| crystal | symmetry | theory | calculated bandgap [eV] | lab value |
|---|---|---|---|---|
| SiO2 (silicon dioxide) | I-42d | HISS | 8.75 | SiO2 (amorphous, fused silica): band gap = 9.0 eV (298 K) |